First-principles data

compound; symmetry; method; remark; highest zone-center phonon [cm-1]
tetragonal NaLiFe₂Bi₂; P4mm; MACE-MPA-0 (machine-learned potential); without LO-TO splitting; 430
Be12Hf; I4/mmm; PET-OMat-S (machine-learned potential); without LO-TO splitting; 800
orthorhombic lithium thiogallate (LiGaS₂); Pmmm; PBEsol; without LO-TO splitting; 355
orthorhombic scandium niobate (ScNbO₄); Pmc2₁; MACE-MPA-0 (machine-learned potential); without LO-TO splitting; 706